Computed values

We ran DFT (r2SCAN) on Mo on Al's site in CuAl2 (I4/mcm) (θ phase structure, 96-site supercell) and found that its second principal value P2 of the elastic dipole tensor is -1.3 eV and its largest principal component of the elastic dipole tensor P is -1.1 eV.

We ran hybrid DFT (HSE06) on near-interface W_Ga plus H in an a-HfO2/a-InGa3Zn2O8 stack (4.0 Å into the amorphous InGa3Zn2O8 from interface 1) (remark: one site in one model; includes a wider rearrangement of the stack; not checked against measurements) and found that its hydrogen binding energy with respect to interstitial H 4.9 Å into amorphous InGa3Zn2O8 (positive = bound), Fermi level at the valence-band maximum of amorphous InGa3Zn2O8 is 0.10 eV, its binding energy (positive if bound) relative to interstitial H 4.9 Å into the amorphous InGa3Zn2O8, Fermi level at mid-gap of amorphous InGa3Zn2O8 is 0.10 eV and its H binding energy relative to interstitial H 4.9 Å into a-InGa3Zn2O8, positive if bound, EF at the CBM of a-InGa3Zn2O8 is 0.10 eV.

When an In atom (bonded to 4 O and 1 H; to 5 O without the defect; 1.97 Å from the defect) at an O vacancy holding one H (charge +1; as H on metal; the missing O was bonded to 2 In and 1 Ga; nearest metals Ga at 1.7 Å, In at 2.0 Å, In at 2.4 Å, Ga at 3.3 Å and Zn at 3.8 Å) in amorphous InGaZnO4 of low density (4.75 g/cm³) is calculated with HSE06 on r2SCAN geometries (remark: such values missed their lab check, which had only other elements; a learned potential made the glass), the C_Q(¹¹⁵In) is -103 MHz.

We ran r2SCAN + a Boltzmann size-effect model on tetragonal Sc3MgRu2 (#123) ((001) top surface, current along [100], single crystal with fully diffuse surfaces) (remark: not checked against measurements; its bulk resistivity comes from a calculation that missed its lab check) and found that its resistivity of a 5 nm wide square wire at 295 K is 28.2 micro-ohm cm, its resistivity of a 10 nm wide square wire at 295 K is 20.5 micro-ohm cm and its resistivity of a 20 nm wide square wire at 295 K is 16.5 micro-ohm cm.

We ran B2GP-PLYP-D3(BJ)//ωB97X-D3(BJ) on the gas-phase dissociative ionization e⁻ + AlH(OtBu) → Al(OtBu) + H⁺ + 2 e⁻ (remark: not checked against measurements) and found that its 0 K thermochemical threshold energy is 14.98 eV.

We ran rev-vdW-DF2 on the surface reaction CCHCHCHCH(C)O_ads → CCHCCHCH(C)O_ads + H_ads on single-crystal Ru(10-15) and found that its r(C···H) of the scissile bond in the transition structure is 1.59 angstrom, its ν‡ (magnitude of the imaginary frequency, fixed slab) is 846 cm-1, its q_Bader(ads) at the TS is -2.01 e and its zero-point energy contribution to the forward activation barrier is -0.22 eV.

We ran DFT-LDA on wurtzite GaN with 8.33% Sc on the cation sublattice ((0001) film at 0% biaxial strain, one quasi-random Ga44Sc4N48 cell) (remark: not checked against measurements) and found that its basal-plane static dielectric constant at fixed strain is 10.04 and its c-axis static dielectric constant, strain-clamped is 11.29.

We ran RPBE//rev-vdW-DF2 on the reaction NiCl* → Ni* + Cl* on Ni-terminated δ-Ni2Si(100) (axes b < a < c) and found that its activation barrier relative to the adsorbed reactant is 0.21 eV.